Calculated properties

DFT-HSE06 predicts that the (100) surface of SrIrGe3 in I4mm (6.7 Å film) has a near-Fermi-level density of states (DOS, window half-width ≈ 0.2 eV) of 0.448 states/eV per atom. MS2 predicts that ordered HfTa₂Si₁.₅Ge₀.₅ in Amm2 (remark: doubtful: it includes the strain energy of another functional's geometry) has an enthalpy of formation of -0.55 eV/atom. SG4 gives the (100) surface plane of Ca₂Sc₂Sb₂P in I4/mmm (film thickness 7.2 Å) a near-Fermi-level density of states (DOS, window half-width ≈ 0.2 eV) of 0.728 states/eV per atom. DFT-PBEsol gives AlIn2Si3C3N3 in P31m a cell volume per atom of 11.8 Å³ per atom.